Computed values

crystal; space group; case; functional; adsorption energy of whole H2 in r2SCAN [eV]
HgZnO2; C2/c; (101) surface; DFT-r2SCAN; -0.08
Pt2AuH2(114); I4/mmm; -; DFT-r2SCAN; -0.44
InRuO4; P2/c; (11-1) surface; DFT-r2SCAN; -0.21
Ti5CN4; R-3m; (10-110) surface; DFT-r2SCAN; -0.09
Ti6Ga2O; P-3m1; (20-21) surface; DFT-r2SCAN; -0.52
FeB-type YPt(210); -; -; DFT-r2SCAN; -0.13
hexagonal tantalum diboride(10-11); -; -; DFT-r2SCAN; -0.34
Dy2Pd2Ge3(010); Cmcm; -; DFT-r2SCAN; -0.26
Zr2Fe12P7(10-10); P-6; -; DFT-r2SCAN; -0.43
Ag2MgGeS4(110); I-4; -; DFT-r2SCAN; -0.23
Y3Rh(010); Pnma; -; DFT-r2SCAN; -0.16
Nb3W5(110); Im-3m; -; DFT-r2SCAN; -0.35